Computed values

We ran SOGGA11 on Zr₃B₄ in #71 and found that its volume is 12 Å³ per atom.
When ScNi₂Si₃ in #139 is calculated with LDA, the calculated band gap is 0.0 eV.
When Ni₂CuIn in #225 is calculated with HSE (remark: without LO-TO splitting), the highest zone-center phonon frequency is 226 cm⁻¹.
When VAg₂ in #71 is calculated with r²SCAN (remark: not the ground state; doubtful), the density of states within about 0.2 eV of the Fermi level is 0.950 states/eV per atom, the mean Fermi velocity is 2.318 10⁵ m/s, the shear modulus (Hill average) is 52.00 GPa, the Young's modulus (Hill average) is 139.1 GPa, the Poisson's ratio (Hill average) is 0.338 and the longitudinal speed of sound in a polycrystal is 4.753 km/s.
When V₃Re₅ in #123 is calculated with r²SCAN, the density of states within about 0.2 eV of the Fermi level is 0.711 states/eV per atom.
We ran HSE03 on Li5HCl4 in I4/mmm (+2% uniaxial strain along [110], other dimensions held) and found that its calculated band gap is 5.6 eV.
When MgSc2Rh in P4/mmm (on the lattice of MgSc2Co) is calculated with r²SCAN, the density of states within about 0.2 eV of the Fermi level is 0.686 states/eV per atom.
We ran MACE-MPA-0 (machine-learned potential) on Ba₂Cu₃ in #166 and found that its elastic constant C44 is 17.35 GPa, its Poisson's ratio (Hill average) is 0.285, its longitudinal speed of sound in a polycrystal is 2.894 km/s, its transverse speed of sound in a polycrystal is 1.587 km/s and its elastic Debye temperature is 170.3 K.
When rubidium cobalt fluoride in #123 is calculated with r²SCAN, the volume is 14 Å³ per atom.
When β-zinc pyrovanadate (+3.6% shear strain between [010] and [100]) is calculated with HSE06+BSE, the binding energy of the lowest direct exciton is 1.109 eV, the energy of the lowest bright exciton is 2.932 eV and the refractive index at 589 nm with excitons is 2.229.
When hexaiodobenzene in #14 (-1.5% biaxial strain in the (001) plane) is calculated with r²SCAN+D3(BJ), the hole mass (harmonic mean over directions) is 1.231 m_e, the energy relative to the unstrained cell is 1.008 meV/atom and the mean in-plane stress, positive in tension is -0.452 GPa.
We ran MACE-MPA-0 (machine-learned potential) on Co₂AgAl in #123 (remark: without LO-TO splitting) and found that its highest zone-center phonon frequency is 275 cm⁻¹.